First-principles data

With GLLB-SC, we obtain for LiAgIn2Se4 in I-4 (+2% biaxial strain in the (100) plane) a direction-averaged hole mass mh (harmonic mean) of 0.401 m_0. With HLE17, we obtain for AgAlGeO4 in I-4 (+2.4% biaxial strain in the (001) plane) (remark: doubtful) a direction-averaged hole mass mh (harmonic mean) of 4.563 m_0. With mBJ, we obtain for Rb4ZnCdGeSn in Cm a direction-averaged hole mass mh (harmonic mean) of 1.539 m_0. Calculations on Sb2S2Se in R3m with DFT (LDA) yield a direction-averaged hole mass mh (harmonic mean) of 0.189 m_0. Calculations on BeHg3S4 in P-43m (+2.4% biaxial strain in the (001) plane) with vdW-DF3-opt1 (remark: doubtful: the gap is so narrow that the bands may be inverted) yield a direction-averaged hole mass mh (harmonic mean) of 0.894 m_0. Calculations on Si3C4 in C2/m (+4.5% shear strain between [100] and [010]) with DFT-PBEsol yield a direction-averaged hole mass mh (harmonic mean) of 0.464 m_0, a strain-induced change in total energy of 12.41 meV per atom and a stress in shear of 8.815 GPa. With WC, we obtain for Zn2HgS2Te in Cm (on the lattice of Cd2HgS2Te) (remark: doubtful: the gap is so narrow that the bands may be inverted) a direction-averaged hole mass mh (harmonic mean) of 0.108 m_0. With DFT-HSE06, we obtain for Rb2NaNF6 in Fm-3m (remark: doubtful) a direction-averaged hole mass mh (harmonic mean) of 6.298 m_0. With rVV10, we obtain for CH2ClI in Pna2_1 (-1% biaxial strain in the (001) plane) a direction-averaged hole mass mh (harmonic mean) of 2.531 m_0, a strain-induced change in total energy of 0.109 meV per atom and a mean in-plane normal stress in the tension-positive convention of -0.079 GPa. With mBJ, we obtain for HfSiO4 in Cmmm (+2.4% biaxial strain in the (010) plane) a direction-averaged hole mass mh (harmonic mean) of 1.944 m_0. With DFT-PBEsol, we obtain for Ti2NbVO8F2 in Cm (remark: doubtful) a direction-averaged hole mass mh (harmonic mean) of 3.315 m_0. With rev-vdW-DF2, we obtain for AsF4 in P1 (remark: doubtful) a direction-averaged hole mass mh (harmonic mean) of 4.327 m_0. With MGGAC, we obtain for BaAgPSe4 in I-4 (on the lattice of BaAgPS4) a direction-averaged hole mass mh (harmonic mean) of 3.127 m_0 and a median photon energy of the optical transitions of 6.188 eV. With WC, we obtain for Mg3Zn3S5Se in P1 a direction-averaged hole mass mh (harmonic mean) of 0.514 m_0. Calculations on Cs2MgSnTe4 in I-42m with DFT-PBEsol yield a direction-averaged hole mass mh (harmonic mean) of 0.486 m_0, a G_VRH of 8.92 GPa, a Hill-averaged Young's modulus of 22.74 GPa, an elastic modulus C11 of 29.12 GPa and an elastic modulus C12 of 9.54 GPa. With HSE06+D3(BJ), we obtain for C16H8O3 in P2_12_12_1 (remark: doubtful) a direction-averaged hole mass mh (harmonic mean) of 5.660 m_0. Calculations on Hf2SnS2Se4 in P3m1 (at 1 GPa) with r²SCAN+D3(BJ) yield a direction-averaged hole mass mh (harmonic mean) of 0.294 m_0. With DFT-PBEsol, we obtain for Cu2GaAlS4 in I-4 (+1.5% uniaxial strain along [110]) a direction-averaged hole mass mh (harmonic mean) of 0.500 m_0, a strain-induced change in total energy of 1.203 meV per atom and a uniaxial stress σ (positive in tension) of 1.490 GPa. With DFT-PBEsol, we obtain for Pb3Zn4Te7 in Cm a direction-averaged hole mass mh (harmonic mean) of 0.560 m_0. Calculations on SrSnF6 in R-3 with DFT-PBEsol (remark: doubtful) yield a direction-averaged hole mass mh (harmonic mean) of 6.118 m_0. Calculations on CuMoO4 in Cmcm with HLE16 (remark: doubtful) yield a direction-averaged hole mass mh (harmonic mean) of 5.837 m_0. Calculations on Pb4Zn4Se2Te3S3 in Pm (on the lattice of Pb4Sn4Se2Te3S3) with DFT-PBEsol (remark: doubtful: a control may not isolate what it is meant to, or may not be quite as described) yield a direction-averaged hole mass mh (harmonic mean) of 0.853 m_0. Calculations on SrMoO4 in I4_1/amd with r²SCAN-L (remark: doubtful) yield a direction-averaged hole mass mh (harmonic mean) of 8.833 m_0. Calculations on La2Hf2O5Se2 in I4/mmm with DFT-PBEsol yield a direction-averaged hole mass mh (harmonic mean) of 0.529 m_0. With DFT-PBEsol, we obtain for Ga5Al3As8 in R3m (+0.5% uniaxial strain along [11-20]) a direction-averaged hole mass mh (harmonic mean) of 0.136 m_0, a strain-induced change in total energy of 0.172 meV per atom and a uniaxial stress σ (positive in tension) of 0.542 GPa. Calculations on MgBeSe2 in I-42d with DFT (LDA) yield a direction-averaged hole mass mh (harmonic mean) of 0.503 m_0. With rVV10, we obtain for face-centered cubic Rn a direction-averaged hole mass mh (harmonic mean) of 0.835 m_0. With r²SCAN+D3(BJ), we obtain for C2H8CdI2N4Se2 in P2_1/c a direction-averaged hole mass mh (harmonic mean) of 2.568 m_0. With OFR2, we obtain for C8H8N2O2 in C2/c (at 3 GPa) (remark: doubtful) a direction-averaged hole mass mh (harmonic mean) of 2.578 m_0. Calculations on Al8P2As4BiSb in I-42m with DFT-PBEsol (remark: doubtful) yield a direction-averaged hole mass mh (harmonic mean) of 0.378 m_0. With AM05, we obtain for Mg4MnSTe4 in I-4 (remark: doubtful) a direction-averaged hole mass mh (harmonic mean) of 0.541 m_0. Calculations on CdH12TeO9 in R3 (at 3 GPa) with DFT-PBEsol (remark: doubtful) yield a direction-averaged hole mass mh (harmonic mean) of 4.874 m_0.